With r2SCAN meta-GGA, we obtain for SrZn2P2 (strontium zinc phosphide) (P-3m1) a theoretical density of 4.55 g cm⁻³, an energy above the lowest-energy combination of other phases of -98 meV/atom and a cohesive energy of 3.14 eV atom⁻¹.

Calculations on GdAuZn2 (Cmcm) with DFT (PBEsol) yield a theoretical density of 10.85 g cm⁻³, an energy above the lowest-energy combination of other phases of 7 meV/atom and an electronic density of states at the Fermi level N(E_F) of 0.66 per eV per atom.

With r2SCAN+U, we obtain for K3Cr(O2)4 (I-42m) a theoretical density of 2.91 g cm⁻³ and an energy above the lowest-energy combination of other phases of 172 meV/atom. Measurements on K3Cr(O2)4 (I-42m) find a density of 2.89 g/cm³ (tetragonal).

Calculations on HgAu2SnSeS3 (Cm) with r2SCAN+rVV10 yield a theoretical density of 7.46 g cm⁻³, an energy above the lowest-energy combination of other phases of 134 meV/atom and a cohesive energy of 3.12 eV atom⁻¹.

Calculations on LaAgSb2 (P4/nmm) with r2SCAN meta-GGA yield a theoretical density of 7.57 g cm⁻³, an energy above the lowest-energy combination of other phases of -60 meV/atom, a cohesive energy of 3.82 eV atom⁻¹ and an electronic density of states at the Fermi level N(E_F) of 0.17 per eV per atom.

With r2SCAN+rVV10, we obtain for LiSbSe2 (I41/amd) a theoretical density of 5.23 g cm⁻³, an energy above the lowest-energy combination of other phases of 0 meV/atom, a cohesive energy of 3.16 eV atom⁻¹ and an electronic density of states at the Fermi level N(E_F) of 0.03 per eV per atom.

With r2SCAN meta-GGA, we obtain for Ti3PN (Cmcm) a theoretical density of 4.98 g cm⁻³, an energy above the lowest-energy combination of other phases of -53 meV/atom, a cohesive energy of 5.99 eV atom⁻¹ and an electronic density of states at the Fermi level N(E_F) of 0.42 per eV per atom.

With r2SCAN+rVV10, we obtain for InMo3Te3 (indium molybdenum telluride) (P63/m) a theoretical density of 7.35 g cm⁻³, an energy above the lowest-energy combination of other phases of -9 meV/atom and a cohesive energy of 4.30 eV atom⁻¹.

With r2SCAN meta-GGA, we obtain for Pb2HfTiO6 (I4mm) a theoretical density of 9.15 g cm⁻³, an energy above the lowest-energy combination of other phases of 26 meV/atom and a cohesive energy of 6.01 eV atom⁻¹.

With r2SCAN meta-GGA, we obtain for Sr3Pd4P4 (strontium palladium phosphide) (Pmmm) a theoretical density of 6.19 g cm⁻³, an energy above the lowest-energy combination of other phases of -3 meV/atom, a cohesive energy of 4.26 eV atom⁻¹ and an electronic density of states at the Fermi level N(E_F) of 0.26 per eV per atom.

Calculations on α-alumina (R-3c) (spin polarisation off) with r2SCAN meta-GGA yield a theoretical density of 3.98 g cm⁻³ and a cohesive energy of 6.45 eV atom⁻¹. In experiments on Al2O3 (hexagonal, R-3c), the density is 4 g/cm³. In experiments on Al2O3 (α, R-3c), the cohesive energy is 6.326 eV per atom (0 K, from formation enthalpies).

With r2SCAN+rVV10, we obtain for VAs (F-43m) a theoretical density of 4.62 g cm⁻³, a cohesive energy of 4.08 eV atom⁻¹ and an electronic density of states at the Fermi level N(E_F) of 0.312 per eV per atom. When VAs (Pnma) is measured, the density is 6.28 g/cm³.